Crystal; Space group; Case; Method; Result
Al3Ir; P63/mmc; (0001)-oriented surface, 7.7 Å thick layer; rMS-RPBEl; electronic density of states near the Fermi level (within about 0.2 eV) 0.658 states/eV per atom
Pt5Ni2Si; Pbam; neutral Si-on-Ni antisite, 32-atom cell; r2SCAN; "electronic density of states near the Fermi level (within about 0.4 eV) 0.667 states/eV per atom; spin polarization near the Fermi level -45.03 %; total spin magnetic moment of the cell 8.715 μB; maximum local spin moment 1.044 μB"